Simulation summary

Task: estimate the HSEsol result for ordered Mg<sub>0.25</sub>Cd<sub>0.75</sub>Te<sub>0.75</sub>S<sub>0.25</sub> in Cm, no. 8.
Answer: effective mass of electrons 0.14 m0